Computed values

According to r2SCAN meta-GGA, Y3Ga5HfO14 (yttrium gallium hafnium oxide) (space group P321) has a main component Vzz of the EFG tensor at Y of 6.83 ×10²¹ V/m², a ηQ(Y) of 0.92, a main component Vzz of the EFG tensor at Hf of -17.2 ×10²¹ V/m², a ηQ(Hf) of 0.00, a magnitude of the Hf quadrupole coupling constant of 1401 MHz and a Hf NQR frequency ν_NQR (highest line) of 300 MHz.